Computed values

With r2SCAN + transition-state theory, we obtain for interstitial H in amorphous In-Zn oxide (In:Zn = 5:1) (174-atom sample no. 2) (remark: a learned potential made the glass; the activation energy is too high, to judge by measurements) an activation energy of the defect's diffusivity (charge +1, 100 to 400 °C) of 0.94 eV and a log10 of the diffusivity's Arrhenius prefactor in cm²/s (charge +1, 100 to 400 °C) of -1.9.

With transition-state theory on ωB97M-V//r2SCAN+rVV10 with a CCSD(T) cluster correction, we obtain for the reaction GeH4(g) + Cl* → H* + GeH3Cl(g) (exchange with a surface group; the two bonds swap partners) at a surface Ge atom on Cl-terminated Ge(001)-(2×1) (2.56 nm² surface cell) (remark: not checked against measurements) a log10 of the rate of crossing the barrier in s⁻¹ (from the gas at 1 Torr, per free site, 300 °C) of -8.1, a log10 of the rate of crossing the barrier in s⁻¹ (from the gas at 1 Torr, per free site, 400 °C) of -6.5 and a log10 of the rate of crossing the barrier in s⁻¹ (from the gas at 1 Torr, per free site, 500 °C) of -5.2.